DFT results

a regular Si-Si bond with added S near the interface of Si4O5N2 on Si(001), 1.0 Å into the Si from interface 1 by r2SCAN (remark: one site in one model; not checked against measurements) => passivation reaction energy (negative if exothermic) exchanging atoms with orthorhombic S8 (Fermi level at mid-gap of Si) -0.79 eV, reaction energy for defect + H2S → passivated defect + H2 (negative if exothermic), Fermi level at midgap of Si -0.51 eV
O-vacancy–S complex near the interface of HfO2 on SiO2 on Si(001), 0.1 Å inside the amorphous SiO2 layer from interface 1, the top (001) Si face by HISS (remark: one site in one model; includes a wider rearrangement of the stack; not checked against measurements) => passivation reaction energy (negative if exothermic) exchanging atoms with orthorhombic S8 (Fermi level at mid-gap of Si) -1.08 eV, reaction energy for defect + H2S → passivated defect + H2 (negative if exothermic), Fermi level at midgap of Si -0.59 eV
an O vacancy with added S near the interface of amorphous HfO2 on amorphous InGaZnO4, 5.7 Å into the amorphous HfO2 from interface 1 by r2SCAN (remark: one site in one model; a lower structure may be missing; the passivant doesn't stay bonded at the defect; includes a wider rearrangement of the stack; an unsure charge correction; not checked against measurements) => reaction energy for defect passivation referenced to orthorhombic S8 (negative for exothermic), Fermi level at gap centre of amorphous InGaZnO4 -4.59 eV, reaction energy of defect + H2S → passivated defect + H2 (negative if exothermic), Fermi level at mid-gap of amorphous InGaZnO4 -4.31 eV
Si dangling bond (backed by three C) with added S near the interface of nitrided SiO2 on the polar faces of 4H-SiC, interface 1 of nitrided SiO2 on Si-face 4H-SiC (0001), 0.7 Å into the 4H-SiC by HISS (remark: one site in one model; the site was built around H, so may be tight; a lower structure may be missing; its depth differs with its charge; not checked against measurements) => passivation reaction energy (negative if exothermic) exchanging atoms with orthorhombic S8 (Fermi level at mid-gap of 4H-SiC) -0.52 eV, passivation reaction energy (negative if exothermic) from H2S, releasing H2 (Fermi level at mid-gap of 4H-SiC) -0.03 eV
oxygen vacancy with incorporated sulfur near the interface between amorphous Al2O3 and the amorphous In3GaZn2O8 beneath it, at a depth of 0.4 Å in amorphous In3GaZn2O8 from interface 1 by r2SCAN (remark: one site in one model; a lower structure may be missing; the passivant doesn't stay bonded at the defect; includes a wider rearrangement of the stack; an unsure charge correction; its depth differs with its charge; not checked against measurements) => reaction energy for defect passivation referenced to orthorhombic S8 (negative for exothermic), Fermi level at gap centre of amorphous In3GaZn2O8 -1.09 eV, reaction energy of defect + H2S → passivated defect + H2 (negative if exothermic), Fermi level at mid-gap of amorphous In3GaZn2O8 -0.81 eV